DFT results

| Compound | Space group | Functional | Remark | Result |
|---|---|---|---|---|
| orthorhombic Pd3Rb2S4 | Fmmm, no. 69 | an optimally tuned hybrid (PBE-based) | - | tuned share of exact exchange at short range 19.3 %; spread of the Wannier function that it's tuned on 1.20 Å² |
| Zr2Al | Cmmm | r²SCAN | the magnetic order is undecided | largest atomic moment 0.18 μB; magnetisation 0.00 T; size of the spin polarisation at Fermi level 0.0 %; lead of parallel spins over the best other order -3 meV per magnetic atom |